With r2SCAN+D3(BJ)-ATM, we obtain for a neutral missing Cu atom (v_Cu) (6-fold site) in Cu₅Sn in F4̄3m (24-atom cell) a density of states within about 0.4 eV of the Fermi level of 0.384 states/eV per atom.

Calculations on an In atom occupying a Si lattice site (In_Si) in β-ZrSi in Cmcm (1 in 12) with AM05 yield a density of states within about 0.4 eV of the Fermi level of 0.341 states/eV per atom.

Calculations on the (100) surface of MoCoP in Pnma (5.7 Å film) with r²SCAN yield a mean distance to the nearest neighbour of 2.259 Å, a distance between the film's outermost nuclei of 5.498 Å and a shortest distance between two atoms of 2.135 Å.

With WC, we obtain for MoWNi₄Si₆ in Pm (remark: doubtful: it includes the strain energy of another functional's geometry) a formation energy of -0.49 eV per atom.

With SevenNet-0 (machine-learned potential), we obtain for IrNi in I4₁/amd a shear modulus (Hill average) of 52.11 GPa, a Young's modulus (Hill average) of 147.2 GPa, an elastic constant C11 of 315.8 GPa, an elastic constant C12 of 248.8 GPa, an elastic constant C13 of 268.6 GPa and an elastic constant C33 of 315.9 GPa.

With optPBE-vdW, we obtain for a Ni atom occupying an Ag lattice site (Ni_Ag) (next to 6 Al and 3 Y) in YAgAl in P31m (1 in 9) (remark: doubtful: it includes the strain energy of another functional's geometry) a substitution energy of -0.79 eV.

Calculations on the (10-10) surface of Ti6PtTe2 in P-62m (18.7 Å film) with r²SCAN yield a mean distance to the nearest neighbour of 2.673 Å, a distance between the film's outermost nuclei of 16.96 Å and a shortest distance between two atoms of 2.453 Å.

Calculations on the (001) surface of Fr5HF4 in I4/m (9.2 Å film) with HISS yield an electron affinity of 0.57 eV.

Calculations on Ga₅SbAs₂Se₃ in Pmm2 with r²SCAN yield a hole mass (harmonic mean over directions) of 0.196 m_e, a shear modulus (Hill average) of 27.65 GPa, a Young's modulus (Hill average) of 69.47 GPa, an energy of mixing from Ga5As3Se3 and Ga5Sb3Se3 in the Pmm2 structure of 10.70 meV/atom, a Poisson's ratio (Hill average) of 0.256 and a longitudinal speed of sound in a polycrystal of 4.055 km/s.

Calculations on a neutral missing Sb atom (v_Sb) (next to 1 Al and 3 In) in In₆AlAs₄Sb₃ in R3m (42-atom cell, from the pure elements) with LDA (remark: doubtful: it includes the strain energy of another functional's geometry) yield a formation energy of 2.39 eV.

With WC, we obtain for CdZnS₂(110) in Pna2₁ (10.3 Å film) an ionization energy of 5.79 eV.

Calculations on a neutral O interstitial defect (Oᵢ) in Ga₄P₃As in Cc (32-atom cell, from the pure elements) with r2SCAN+D3(BJ) yield a formation energy of -1.36 eV.